Calculated properties

According to DFT-r2SCAN, a neutral vacancy on the N sublattice (V_{N}) in orthorhombic Ti₄SiN₂ (Cmcm) (N-rich growth conditions) has an energy of formation of 4.02 eV.
At the DFT-r2SCAN level, a neutral vacancy on the O sublattice (V_{O}) in rhombohedral Ba₉Sc₂Si₆O₂₄ (R3̄) (O-rich growth conditions) shows an energy of formation of 5.80 eV.
According to DFT-r2SCAN, a neutral vacancy on the C sublattice (V_{C}) in rhombohedral Hf₄TaC₅ (R3̄m) (C-rich growth conditions) has an energy of formation of 1.04 eV.
At the DFT-r2SCAN level, a neutral vacancy on the Fe sublattice (V_{Fe}) in tetragonal TmFe₄Ge₂ (P4₂/mnm) (Fe-rich growth conditions) shows an energy of formation of 1.19 eV.
At the DFT-HSE06 level, a neutral vacancy on the O sublattice (V_{O}) in trigonal LaZrSbO₆ (P312) (O-rich growth conditions) shows an energy of formation of 3.92 eV.
At the DFT-r2SCAN level, a neutral vacancy on the O sublattice (V_{O}) in trigonal YRu₂O₆ (P3̄1m) (O-rich growth conditions) shows an energy of formation of 3.49 eV.
According to DFT-r2SCAN, a neutral vacancy on the O sublattice (v_{O}) in orthorhombic ScVO₃ (Pnma) (O-rich growth conditions) has an energy of formation of 5.97 eV.
According to DFT-HSE06, a neutral vacancy on the O sublattice (V_{O}) in rhombohedral lanthanum aluminate (O-rich growth conditions) has an energy of formation of 6.45 eV.
According to r2SCAN+U, a neutral Ni vacancy in CaNiGe2O6 (C2/c) (Ni-rich) has an energy of formation of 5.98 eV.
At the DFT-r2SCAN level, a neutral Zn vacancy in LiZnCl3 (Cmc21) (Zn-rich) shows an energy of formation of 5.14 eV.
According to r2SCAN+rVV10, a neutral vacancy on the Ta sublattice (V_{Ta}) in monoclinic K₂TaNiSe₄ (C2/c) (Ta-rich growth conditions) has an energy of formation of 3.91 eV.
At the DFT-r2SCAN level, a neutral N vacancy in Sr2InN (Cmcm) (N-rich) shows an energy of formation of 1.02 eV.